At the r2SCAN (VASP) level, Ge on C's site at the double Shockley stacking fault (6,2) on (0001) in SiC [P63mc] (4H polytype, Zhdanov numbers counted towards the Si face, charge 0) shows a relaxation volume (far from the fault) of 16.5 Å³.

At the DFT-PBEsol level, Fe(i) in baddeleyite-type hafnia (in the lowest-lying minimum on its diffusion path) (remark: a rival form or path lies close; not checked against measurements) shows a relaxation volume (charge +3, Fermi level at the valence band top) of 5.3 Å³ and a relaxation volume (charge +3, Fermi level at the conduction band bottom) of 9.8 Å³.

At the DFT-HSE06 level, Sc(i) in diamond cubic silicon (lowest formation energy configuration for each q) shows a relaxation volume (charge +2, Fermi level at the valence band top) of 16.0 Å³, a relaxation volume (charge +2, Fermi level at the conduction band bottom) of 10.3 Å³, a slope of the formation energy with tensile biaxial strain in the (001) plane (charge +2, Fermi level at the valence band top) of -123 meV/%, a slope of the formation energy with tensile strain under uniaxial stress along [110] (charge +2, Fermi level at the valence band top, minimum over orientations) of -59 meV/% and a slope of the formation energy with tensile strain under uniaxial stress along [110] (charge +2, Fermi level at the valence band top, maximum over orientations) of -56 meV/%.

According to DFT-PBEsol, C(i) in fcc copper (in the lowest-lying minimum on its diffusion path) (remark: this method missed its lab check) has a relaxation volume of 8.9 Å³.

At the DD-r2SCAN level, the B(Ga)–Li(Ga) center in wurtzite gallium(III) nitride [P63mc, hexagonal] (lowest formation energy configuration for each q) (remark: not checked against measurements) shows a relaxation volume (charge -1, Fermi level at the valence band top) of -10.0 Å³, a relaxation volume (charge -1, Fermi level at the conduction band bottom) of -16.1 Å³, a slope of the formation energy with tensile biaxial strain in the (001) plane (charge -1, Fermi level at the valence band top) of 207 meV/%, a slope of the formation energy with tensile strain under uniaxial stress along [100] (charge -1, Fermi level at the valence band top, minimum over orientations) of 42 meV/% and a slope of the formation energy with tensile strain under uniaxial stress along [100] (charge -1, Fermi level at the valence band top, maximum over orientations) of 90 meV/%.

According to DFT-r2SCAN, the Mg(Al)–H(i) center in sapphire (aluminum oxide) (lowest formation energy configuration for each q) (remark: not checked against measurements) has a relaxation volume (charge +2, Fermi level at the valence band top) of 9.7 Å³ and a relaxation volume (charge +2, Fermi level at the conduction band bottom) of 25.6 Å³.

According to DFT-r2SCAN, interstitial N in RhAl [Pm-3m] (remark: another form has nearly the same energy) has a relaxation volume (216-site supercell) of 11.4 Å³, a distance from the defect atom to the nearest Al atom of 1.78 Å and a Bader charge of the N defect atom of -1.80 e.

According to DFT-r2SCAN, the H(i)–O(i) center in monoclinic zirconium dioxide [P21/c, monoclinic] (lowest formation energy configuration for each q) (remark: not checked against measurements) has a relaxation volume (charge +1, Fermi level at the valence band top) of 2.5 Å³, a relaxation volume (charge +1, Fermi level at the conduction band bottom) of 2.7 Å³, a slope of the formation energy with tensile biaxial strain in the (001) plane (charge +1, Fermi level at the valence band top) of -45 meV/% and a slope of the formation energy with tensile strain under uniaxial stress along [100] (charge +1, Fermi level at the valence band top) of 29 meV/%.

At the RPBE level, Re on Ti's site next to a vacancy of Ti in rock-salt TiN [Fm-3m] (in the lowest form on its migration path) (remark: a rival form or path lies close; not checked against measurements) shows a relaxation volume of -2.5 Å³.

According to DFT-HSE06, interstitial Zn in alpha-quartz SiO2 [P3221] (in the lowest form on its migration path) (remark: not checked against measurements) has a relaxation volume (charge +2, Fermi level at the valence band top) of 3.7 Å³ and a relaxation volume (charge +2, Fermi level at the conduction band bottom) of 37.4 Å³.

At the DFT-PBEsol level, the Sn(Mg)–V(Mg) center in magnesia [Fm-3m, cubic] (in the lowest-lying minimum on its diffusion path) (remark: not checked against measurements) shows a relaxation volume (charge 0) of 6.3 Å³.

According to DFT-HSE06, a vacancy of Al next to interstitial H in rhombohedral LaAlO3 [R-3c] (in its lowest form at each charge) (remark: rough, as the host's stress is far from linear; not checked against measurements) has a relaxation volume (charge -2, Fermi level at the valence band top) of 7.5 Å³, a relaxation volume (charge -2, Fermi level at the conduction band bottom) of 10.4 Å³, a slope of the formation energy with tensile biaxial strain in the (001) plane (charge -2, Fermi level at the valence band top) of -156 meV/%, a slope of the formation energy with tensile strain under uniaxial stress along [100] (charge -2, Fermi level at the valence band top, minimum over orientations) of -70 meV/% and a slope of the formation energy with tensile strain under uniaxial stress along [100] (charge -2, Fermi level at the valence band top, maximum over orientations) of -9 meV/%.

According to DFT-HSE06, B(Ga) in ZB gallium(III) arsenide (lowest formation energy configuration for each q) has a relaxation volume (charge 0) of -22.7 Å³, a slope of the formation energy with tensile biaxial strain in the (001) plane (charge 0) of 117 meV/% and a slope of the formation energy with tensile strain under uniaxial stress along [110] (charge 0) of 58 meV/%.

At the DFT-HSE06 level, Re(C) in cubic diamond (carbon) (lowest formation energy configuration for each q) shows a relaxation volume (charge +1, Fermi level at the valence band top) of 14.3 Å³, a relaxation volume (charge +1, Fermi level at the conduction band bottom) of 15.2 Å³, a slope of the formation energy with tensile biaxial strain in the (001) plane (charge +1, Fermi level at the valence band top) of -741 meV/% and a slope of the formation energy with tensile strain under uniaxial stress along [110] (charge +1, Fermi level at the valence band top) of -367 meV/%.

At the DFT-HSE06 level, interstitial H next to interstitial O in HfZrO4 [Pc] (an ordered alloy, in its lowest form at each charge) (remark: not checked against measurements) shows a relaxation volume (charge +1, Fermi level at the valence band top) of 8.6 Å³, a relaxation volume (charge +1, Fermi level at the conduction band bottom) of 10.3 Å³, a slope of the formation energy with tensile biaxial strain in the (001) plane (charge +1, Fermi level at the valence band top) of -80 meV/% and a slope of the formation energy with tensile strain under uniaxial stress along [100] (charge +1, Fermi level at the valence band top) of -54 meV/%.

At the DD-r2SCAN level, the O(N)–H(i) center in wurtzite aluminum nitride [P63mc, hexagonal] (lowest formation energy configuration for each q) (remark: the pair may not be bound; not checked against measurements) shows a relaxation volume (charge +2, Fermi level at the valence band top) of 4.8 Å³, a relaxation volume (charge +2, Fermi level at the conduction band bottom) of 18.9 Å³, a slope of the formation energy with tensile biaxial strain in the (001) plane (charge +2, Fermi level at the valence band top) of 99 meV/%, a slope of the formation energy with tensile strain under uniaxial stress along [100] (charge +2, Fermi level at the valence band top, minimum over orientations) of 28 meV/% and a slope of the formation energy with tensile strain under uniaxial stress along [100] (charge +2, Fermi level at the valence band top, maximum over orientations) of 39 meV/%.